First-principles data

With r2SCAN+rVV10, we obtain for CF₂/hydroxylated MgO(111) with 13.1 bridging OH nm⁻² (molecular adsorption, coverage 1.09 nm⁻²) (remark: not checked against measurements; at best metastable, as a reacted form is lower in r2SCAN+rVV10) an adsorption energy (negative if bound) of -0.77 eV.
Calculations on adsorbed NiCl₂ on NiAl(110) (mixed Al/Ni termination, CH₃CH(CH₂)CH₃ precoverage 3.2 nm⁻²) (0.94 nm² of surface per periodic cell) with RPBE//rev-vdW-DF2 (remark: the same calculation in rev-vdW-DF2 missed its lab check on clean surfaces; it may split as it lands) yield an adsorption energy (negative if bound) of -1.29 eV and a change in adsorption energy from the clean surface (positive if weaker) of 0.71 eV.
Calculations on HCOOH coadsorbed with acac on Ru(10-15) (acac preadsorbed at 1.8 nm⁻²) (1.69 nm² cell, acac: acetylacetonate) with rev-vdW-DF2 (remark: this method missed its lab check on clean surfaces) yield an adsorption energy (negative if bound) of -1.56 eV.
Calculations on AsH3 adsorbed on hydroxylated hexagonal La2O3(0001), with 10.0 OH per nm² (coverage 0.83 per nm², intact) with r2SCAN+rVV10 (remark: not checked against measurements; one of several forms of this termination; the surface is metastable, as it has a lower form; a bond of the surface opens) yield an adsorption energy (negative if bound) of -0.38 eV.